- one Ar atom on free-standing graphene with a ten-atom hole (two fused rings) whose 8 rim atoms each carry one H, saddle-point configuration for penetration: r2SCAN+rVV10 Δr_C, mean in-plane displacement of the nearest C atoms away from the guest 0.07 Å
- the reaction HCOOH* → HCOO* + H* on Ir(211) precovered with 1.6 (MeCp) per nm², 1.82 nm² cell: optB88-vdW//rev-vdW-DF2 (remark: not checked against measurements) energy of reaction with all species adsorbed separately -1.21 eV
- oxygen vacancy (V_O) in the vicinity of the Si4O5N2/Si(001) interface, 2-coordinated site (all Si) in amorphous Si4O5N2, 4.8 Å away from interface 2: HISS (remark: one site in one model; a metastable level in HSE06; the carrier is trapped on other atoms nearby; its rebonding leaves an atom further out short of a bond; not converged with the cell's size; the same calculation in HSE06 missed its lab check) (+2/+1) charge transition level above the Si VBM 0.37 eV
- a shorted capacitor of wurtzite Al0.67Sc0.33N (0001) between Ir-ended IrAl(001) electrodes, 8 cation planes thick, ordered alloy with zigzag chains of the rarer cation, CsCl-type IrAl strained to fit the film, abrupt single-domain model, polarized from bottom to top, with one N moved from the film's outermost layer into the electrode at the bottom interface, one per 83 Å², neutral cell, planes counted from the interface that the polarization points away from: r2SCAN+rVV10 (remark: not checked against measurements; the electrode is strained by up to 5.7%) local cation–anion polar displacement normal to the interface at cation plane 7 0.48 Å, local cation–anion polar displacement normal to the interface at cation plane 8 0.52 Å
- gaseous MgHCl, name: chlorohydridomagnesium: binary-encounter-Bethe (BEB) theory on G0W0 levels//ωB97X-D3(BJ) (remark: not checked against measurements) electron-impact TICS at 12 eV 0.279 Å², electron-impact TICS at 15 eV 1.67 Å², electron-impact TICS at 20 eV 3.60 Å², electron-impact TICS at 30 eV 5.73 Å², electron-impact TICS at 50 eV 6.96 Å², electron-impact TICS at 70 eV 6.92 Å²
- reaction 1/2 [ScBr3]2(g) + 5/2 SiH3CH3(g) → ScSi(s) + 3/2 SiBr2(g) + 5/2 H2(g) + 5/2 CH4(g): ωB97M(2) with measured sublimation enthalpies and rev-vdW-DF2's formation energy of the solid (remark: the same calculation in ωB97M-V missed its lab check) reaction enthalpy at 298 K 2.82 eV
- 4H-SiC in P63mc, no. 186, defect pair of Mg substituting for Si and vanadium substituting for Si, 4H polytype, charge -2, spin 1/2, on the quasi-cubic site of Si and the quasi-cubic site of Si, about C1 symmetry, nucleus: C with 2 Si at 1.81 to 1.82 Å, 1 V at 1.85 Å and 1 Mg at 2.11 Å, 1.85 Å from the atom with the most spin: hybrid DFT (HSE06) smallest-magnitude principal value of the ¹³C hyperfine tensor -22.4 MHz, A(¹³C) principal value (second largest in magnitude) -22.5 MHz, largest-magnitude principal component of the carbon-13 HFC tensor -36.1 MHz, core contribution to A_iso(¹³C) 8.01 MHz
- a shorted capacitor of polar (Pca21) Hf0.5Zr0.5O2 (001) between Ti-ended TiN(111) electrodes, 8 cation planes thick, ordered alloy, rock-salt TiN strained to fit the film, abrupt single-domain model, polarization counted from cubic fluorite, with Y in place of all the outermost cations and 1/2 O removed for each outermost cation at its top interface, polarized away from the top interface: spin-polarized r2SCAN+rVV10 on geometries relaxed without spin (remark: the same calculation in HSE06 missed its lab check; the film became distorted at an interface) Schottky barrier for electrons Φ_Bn (P away from the contact) 1.84 eV, φ_Bn at the interface where P points from the film into the electrode 0.37 eV, hole injection barrier at the electrode from which the polarization points away 2.74 eV, Schottky barrier for holes Φ_Bp (P toward the contact) 4.21 eV
- monoclinic ZrO2 in P21/c, no. 14, Ge–Ti defect pair (Ge_Zr–Ti_Zr), charge +1, spin 1/2, about C1 symmetry, nucleus: O with 1 Ge at 1.88 Å, 2 Zr at 2.26 to 2.77 Å and 1 Ti at 2.44 Å, 2.3 Å from the atom with the most spin: hybrid DFT (HSE06) (remark: a lower, rearranged state exists) ¹⁷O A-tensor eigenvalue of smallest magnitude -10.7 MHz, intermediate-magnitude principal value of the ¹⁷O hyperfine tensor -12.1 MHz, ¹⁷O A-tensor eigenvalue of largest magnitude -130 MHz, core-polarization contribution to the ¹⁷O isotropic hyperfine coupling constant 34.3 MHz
- H interstitial in amorphous In-Ga-Zn-O (In:Ga:Zn = 10:1:1), number of atoms: 177, sample index: 6, Fermi level: CBM, reference: ½H2: HSE06 (relaxed in HSE06) (remark: a learned potential made the glass; the activation energy is too high, to judge by measurements) sum of the lowest formation energy and the long-range migration barrier, charge +1 -0.31 eV
- the aqueous cleavage of the Si-O bond of Si(OH)2-O in the ring Si(OH)2O(SiH2O)3 (a cluster model of SiO2) by HF with H3PO4, 3 further explicit waters, etchant at 1 mol/L, its parts already together, associative path: ωB97M-V/C-PCM//B3LYP-D4 (remark: this method missed its lab check) free energy of the pre-reaction complex with respect to the isolated reactants at 25 °C 31.2 kJ mol⁻¹, Gibbs energy of activation for TS1 measured from the separated reactants (Si-F formation and H transfer, 25 °C) 65.5 kJ mol⁻¹, ΔG(INT) vs. separated reactants (adduct, 25 °C) 52.0 kJ mol⁻¹, product-complex free energy at 25 °C, referenced to the free reactants 14.2 kJ mol⁻¹
- gaseous GaCl2(NiPr2)⁺, doublet, cation of: dichloro(diisopropylamido)gallium: ωB97X-D3(BJ) (remark: the ion is at best metastable) centre-to-ligand Ga–Cl distance 2.083 Å, Ga–N interatomic distance 1.940 Å, bond angle ∠(Cl–Ga–Cl) 131 degrees, angle between the Ga–Cl and Ga–N bonds 114 degrees